Computed values

AlIn2O6Sc (Cm) / DFT-r2SCAN / hole mass (harmonic mean over directions) 3.465 m_e
AlGaIn2S6 (P1) / DFT-PBEsol (remark: doubtful) / hole mass (harmonic mean over directions) 0.767 m_e
AlO3Sc (R32) / PW91 (remark: doubtful) / hole mass (harmonic mean over directions) 1.832 m_e
Al2Br8InTl (P-1) / rev-vdW-DF2 (remark: doubtful) / hole mass (harmonic mean over directions) 1.129 m_e
Cs4NaLiGa2Cl12 (R3m) / DFT-PBEsol / hole mass (harmonic mean over directions) 1.765 m_e / energy of mixing from Cs2LiGaCl6 and Cs2NaGaCl6 in the R-3m structure 0.214 meV/atom
N4NbO2Sc2Ta (Amm2) / revPBE (remark: doubtful) / hole mass (harmonic mean over directions) 0.525 m_e
CdO2Pd (Pmna) / DFT-r2SCAN (remark: doubtful) / hole mass (harmonic mean over directions) 1.179 m_e
PtS2Se2Zr (Pm), 2D form, 2 layers / rev-vdW-DF2 / hole mass (harmonic mean over directions) 0.662 m_e
SnZnSe2 (R3m) / PBE+D3(BJ) / hole mass (harmonic mean over directions) 0.350 m_e
C2SiZr (R3m) / DFT-PBEsol / hole mass (harmonic mean over directions) 0.773 m_e
Ge4S2SeTe (Pc) / DFT (LDA) / hole mass (harmonic mean over directions) 0.256 m_e
GeO8SiSn2 (Pm) / PBEsol+D3(BJ) / hole mass (harmonic mean over directions) 1.573 m_e
HfLi2O6W (R3) / DFT-PBE / hole mass (harmonic mean over directions) 2.352 m_e
MgSn5O6 (Cm) / DFT (LDA) / hole mass (harmonic mean over directions) 0.838 m_e
InGa3B2P6 (C2) / DFT-PBEsol / hole mass (harmonic mean over directions) 0.295 m_e / shear modulus (Hill average) 64.22 GPa / Young's modulus (Hill average) 158.9 GPa / highest zone-centre vibration of the computed cell 676.5 cm⁻¹ / Poisson's ratio (Hill average) 0.237 / Vickers hardness (empirical estimate) 9.697 GPa
AlC2V (P6_3mc) / DFT (LDA) (remark: doubtful) / hole mass (harmonic mean over directions) 1.268 m_e
Ba3SrCl8 (Pm-3m) / DFT (LDA) / hole mass (harmonic mean over directions) 1.003 m_e / shear modulus (Hill average) 14.61 GPa / Young's modulus (Hill average) 39.31 GPa / highest zone-centre vibration of the computed cell 207.5 cm⁻¹ / energy of mixing from SrCl2 and BaCl2 in the Fm-3m structure 5.194 meV/atom / Poisson's ratio (Hill average) 0.345
Al2LaO6Y (R32) / DFT-PBEsol (remark: doubtful) / hole mass (harmonic mean over directions) 0.972 m_e
MgS8Zn7 (P3m1) / PBE+D3 / hole mass (harmonic mean over directions) 0.458 m_e
Al2As6B3In (Cm) / DFT-r2SCAN / hole mass (harmonic mean over directions) 0.187 m_e
BN (P-6m2) / GLLB-SC (remark: doubtful) / hole mass (harmonic mean over directions) 1.506 m_e
HfS6TiZr (R3), 2D form, 1 layer / PBE+D3(BJ) / hole mass (harmonic mean over directions) 0.218 m_e
GeO8Si2Sn (P3) / PBE+D3 (remark: doubtful) / hole mass (harmonic mean over directions) 2.352 m_e
MoS3SeW (Cm), 2D form, 1 layer / DFT (LDA) / hole mass (harmonic mean over directions) 2.588 m_e
Janus SnSSe (P3m1), sheet, 3 layers / PBE+D3 / hole mass (harmonic mean over directions) 0.396 m_e
Cd4STe3 (P-43m) / DFT-PBE / hole mass (harmonic mean over directions) 0.145 m_e / shear modulus (Hill average) 13.57 GPa / Young's modulus (Hill average) 36.47 GPa / energy of mixing from CdTe and CdS in the F-43m structure 26.12 meV/atom / Poisson's ratio (Hill average) 0.344 / longitudinal speed of sound in a polycrystal 3.260 km/s
NaH3SeO5 (Cc) / DFT-PBEsol (remark: doubtful: two programs disagree under PBEsol) / hole mass (harmonic mean over directions) 7.870 m_e
Ag4BrCl3 (P-43m) / DFT-r2SCAN / hole mass (harmonic mean over directions) 0.849 m_e / highest zone-centre vibration of the computed cell 193.8 cm⁻¹ / energy of mixing from AgBr and AgCl in the F-43m structure 0.770 meV/atom
BiSbSe2Te (R3m) / PBE+D3(BJ) / hole mass (harmonic mean over directions) 0.128 m_e / shear modulus (Hill average) 24.63 GPa / Young's modulus (Hill average) 61.22 GPa / elastic constant C11 83.61 GPa / elastic constant C12 24.11 GPa
Cu3S3SeTa (R3m) / DFT-r2SCAN / hole mass (harmonic mean over directions) 0.752 m_e / highest zone-centre vibration of the computed cell 416.0 cm⁻¹ / energy of mixing from Cu3TaSe4 and Cu3TaS4 in the P-43m structure -2.693 meV/atom
BiSbSeTe2 (R3m), 2D form, 1 layer / DFT (LDA) / hole mass (harmonic mean over directions) 0.486 m_e
In5GaAs2P4 (P1) / DFT-r2SCAN / hole mass (harmonic mean over directions) 0.149 m_e / energy of mixing from Ga3AsP2 and In3AsP2 in the Cc structure 10.25 meV/atom